{"formula": "quartz (SiO2)", "sg": "No. 154", "case": "complex formed by an interstitial hydrogen atom and boron incorporated on the silicon sublattice, charge 0, C1 symmetry, local vibrational mode: the 5th highest of 7, in a phonon gap", "xc": "r2SCAN", "remark": "its lab check passed, but had no case like this", "harmonic wavenumber [1/cm]": 948, "harmonic LVM frequency for ¹⁰B instead of ¹¹B at the defect B site [1/cm]": 953}
{"formula": "monolayer PtSe2 on monolayer ZrS2 (parallel, AbC BcA stacking)", "case": "bottom-up stacking notation, uppercase anions, strained into a commensurate 1×1 cell", "xc": "rev-vdW-DF2", "remark": "not checked against measurements", "electrostatic potential jump from the vacuum below to the vacuum above [mV]": 92.0, "rigid-layer shear (C) mode frequency [1/cm]": 13.5, "rigid-layer breathing mode frequency [1/cm]": 32.4}
{"formula": "3C-SiC", "sg": "No. 216", "case": "boron incorporated on the carbon sublattice", "measured": "SiC (3C, F-43m): defect level above the valence band = 735 meV (for B, deep acceptor, C site, photoluminescence)", "xc": "r²SCAN with HSE06 band edges + a polaron self-interaction correction", "remark": "may be too deep; this method missed its lab check", "(1-/0) thermodynamic transition level above the valence band edge [eV]": 0.79, "(1-/0) thermodynamic transition level below the conduction band edge [eV]": 1.44}
{"formula": "substitutional nitrogen impurity (N_O) in amorphous InGaZnO4 prepared by melt quenching at 270 K/ps", "case": "O site whose first shell was Ga (1.87, 1.92 Å), In (2.18 Å) and Zn (2.22 Å), electron chemical potential at the CBM, atomic chemical potentials set by ½N2 and ½O2", "xc": "HSE06 (relaxed in HSE06)", "remark": "a learned potential made the glass; not checked against measurements, and a related check on crystals missed; one site in one model; may include the glass's own relaxation", "defect formation energy, q = 0 [eV]": 4.83, "defect formation energy, q = -1 [eV]": 3.83}